Computed values

compound & space group & system & method & result & observed \\
\hline
γ-gallium selenide & - & - & r2SCAN+rVV10 with independent particles and r2SCAN+rVV10's gap & IPA optical dielectric constant 7.66; polarization-dependent absorption edge shift 1.26 eV & GaSe (phase not stated): electronic permittivity = 6.55 \\
Sn2P2Se6 & P21/c & - & r2SCAN+rVV10 with independent particles and HSE06's gap & IPA optical dielectric constant 9.92; polarization-dependent absorption edge shift 0.35 eV; linear absorption coefficient at a wavelength of 589 nm 1.84 per μm & - \\
SnHg3F6 & R-3 & - & r2SCAN+rVV10 with independent particles and HSE06's gap & IPA optical dielectric constant 4.32; polarization-dependent absorption edge shift 0.08 eV; photovoltaic efficiency limit for an absorber thickness of 500 nm 1.9 %; linear absorption coefficient at a wavelength of 589 nm 0.00 per μm & - \\
GaSbO4 & Cmmm & - & r2SCAN+rVV10 with independent particles and HSE06's gap & IPA optical dielectric constant 3.76; Vd 37.1; polarization-dependent absorption edge shift 0.78 eV; photovoltaic efficiency limit for an absorber thickness of 500 nm 0.2 %; linear absorption coefficient at a wavelength of 589 nm 0.00 per μm & - \\
HgBaSe2 & Cmc2_1 & - & r2SCAN with independent particles and vdW-DF-cx's gap & IPA optical dielectric constant 8.90; polarization-dependent absorption edge shift 0.41 eV & - \\
K3BN2 & Pnnm & - & an independent-particle absorption spectrum (r2SCAN+rVV10, shifted to HSE06's gap) & IPA optical dielectric constant 3.26; Vd 22.3; polarization-dependent absorption edge shift 0.56 eV; calculated absorption onset relative to the band gap 0.81 eV & - \\
Hg3GeF6 & P2/m & - & an independent-particle absorption spectrum (r2SCAN, shifted to HSE06's gap) & IPA optical dielectric constant 5.25; calculated absorption onset relative to the band gap 0.49 eV & - \\
SbPSe3 & R3m & - & r2SCAN+rVV10 with independent particles and HSE06's gap & IPA optical dielectric constant 31.29; polarization-dependent absorption edge shift 0.01 eV; linear absorption coefficient at a wavelength of 589 nm 67.77 per μm & - \\
SnF2 (stannous fluoride) & P4/nmm & - & r2SCAN with independent particles and HSE06's gap & IPA optical dielectric constant 3.06; Vd 16.9; polarization-dependent absorption edge shift 0.33 eV; photovoltaic efficiency limit for an absorber thickness of 500 nm 0.0 %; linear absorption coefficient at a wavelength of 589 nm 0.00 per μm & - \\
SrGaAsO & P63mc & - & r2SCAN with independent particles and r2SCAN's gap & IPA optical dielectric constant 7.25; polarization-dependent absorption edge shift 1.39 eV & - \\
MgGa2Se4 (magnesium gallium selenide) & P-3m1 & - & r2SCAN+rVV10 with independent particles and HSE06's gap & IPA optical dielectric constant 6.44; polarization-dependent absorption edge shift 0.11 eV; photovoltaic efficiency limit for an absorber thickness of 500 nm 18.9 %; linear absorption coefficient at a wavelength of 589 nm 0.78 per μm & - \\
ordered W0.5Mo0.5Se2 & Pmm2 & - & r2SCAN+D4 with independent particles and r2SCAN+D4's gap & IPA optical dielectric constant 11.88; polarization-dependent absorption edge shift 0.81 eV & - \\
Y2CaGeCl4 & P-3m1 & gap: G0W0, wavelength: 1064, thickness: 500 & r2SCAN with independent particles and G0W0's gap & IPA optical dielectric constant 6.65 & - \\
WSi2P4 & P6_3/mmc & - & r2SCAN+rVV10 with independent particles and HSE06's gap & IPA optical dielectric constant 13.62; polarization-dependent absorption edge shift 1.17 eV; photovoltaic efficiency limit for an absorber thickness of 500 nm 25.0 %; linear absorption coefficient at a wavelength of 589 nm 10.27 per μm & - \\
SnKAs & P6_3mc & - & r2SCAN+rVV10 with independent particles and r2SCAN+rVV10's gap & IPA optical dielectric constant 9.61; polarization-dependent absorption edge shift 0.43 eV & - \\
monoclinic scandium oxyfluoride & P2_1/c & gap: HSE06, wavelength: 589, thickness: 500 & r2SCAN with independent particles and HSE06's gap & IPA optical dielectric constant 3.29 & - \\
CaSnSiS4 & P21 & - & r2SCAN+rVV10 with independent particles and HSE06's gap & IPA optical dielectric constant 6.66; polarization-dependent absorption edge shift 0.46 eV; photovoltaic efficiency limit for an absorber thickness of 500 nm 10.1 %; linear absorption coefficient at a wavelength of 589 nm 0.00 per μm & - \\
AlSF & P-6m2 & gap: HSE06, wavelength: 589, thickness: 500 & PBE with independent particles and HSE06's gap & IPA optical dielectric constant 3.59 & - \\
Sn2CdMgP4 & I-4 & - & r2SCAN with independent particles and r2SCAN's gap & IPA optical dielectric constant 9.60; polarization-dependent absorption edge shift 0.06 eV & - \\
ordered In0.25Ga0.75Se & R3m & gap: HSE06, wavelength: 589, thickness: 500 & r2SCAN+rVV10 with independent particles and HSE06's gap & IPA optical dielectric constant 7.33 & - \\
Pt2RbSe3 & R-3m & - & r2SCAN+rVV10 with independent particles and r2SCAN+rVV10's gap & IPA optical dielectric constant 9.95; polarization-dependent absorption edge shift 0.24 eV & - \\
Cs3In5Ga4 & I-4m2 & - & r2SCAN with independent particles and r2SCAN's gap & IPA optical dielectric constant 26.55; polarization-dependent absorption edge shift 0.20 eV & - \\
InGa3SeS3 & P3m1 & gap: own, wavelength: 589, thickness: 500 & r2SCAN with independent particles and vdW-DF-cx's gap & IPA optical dielectric constant 7.78 & - \\
RbAuI3 & C2/m & - & r2SCAN+rVV10 with independent particles and HSE06's gap & IPA optical dielectric constant 8.93; polarization-dependent absorption edge shift 0.54 eV & - \\
PTeBr9 & Ima2 & - & an independent-particle absorption spectrum (r2SCAN+D4, shifted to HSE06's gap) & IPA optical dielectric constant 5.17; independent-particle birefringence Δn in the long-wavelength limit 0.123; independent-particle refractive index in the long-wavelength limit 2.27; calculated absorption onset relative to the band gap 0.21 eV & - \\
Sr4SbBr5 & Immm & - & r2SCAN+rVV10 with independent particles and HSE06's gap & IPA optical dielectric constant 4.12; polarization-dependent absorption edge shift 1.09 eV; photovoltaic efficiency limit for an absorber thickness of 500 nm 20.2 %; linear absorption coefficient at a wavelength of 589 nm 1.23 per μm & - \\
Rb2OTe & Cmc2_1 & - & r2SCAN with independent particles and HSE06's gap & IPA optical dielectric constant 3.77; Vd 10.5; polarization-dependent absorption edge shift 0.15 eV; photovoltaic efficiency limit for an absorber thickness of 500 nm 3.1 %; linear absorption coefficient at a wavelength of 589 nm 0.00 per μm & - \\
Sr6Si2NH & I4/m & gap: HSE06, wavelength: 589, thickness: 500 & r2SCAN with independent particles and HSE06's gap & IPA optical dielectric constant 11.13 & - \\
K3BAs2 & C2/c & - & an independent-particle absorption spectrum (r2SCAN+rVV10, shifted to HSE06's gap) & IPA optical dielectric constant 4.96; polarization-dependent absorption edge shift 0.38 eV; calculated absorption onset relative to the band gap 0.52 eV & - \\
rhombohedral graphitic carbon nitride & R3m & - & r2SCAN+rVV10 with independent particles and HSE06's gap & IPA optical dielectric constant 4.48; Vd 20.1; photovoltaic efficiency limit for an absorber thickness of 500 nm 3.4 %; linear absorption coefficient at a wavelength of 589 nm 0.00 per μm & - \\
Sr3AsP & R-3 & gap: own, wavelength: 589, thickness: 500 & r2SCAN with independent particles and optB88-vdW's gap & IPA optical dielectric constant 7.65 & - \\
Hg3SiS2F6 & P-3m1 & - & r2SCAN+rVV10 with independent particles and HSE06's gap & IPA optical dielectric constant 3.82; Vd 25.3; polarization-dependent absorption edge shift 0.09 eV; photovoltaic efficiency limit for an absorber thickness of 500 nm 0.0 %; linear absorption coefficient at a wavelength of 589 nm 0.00 per μm & - \\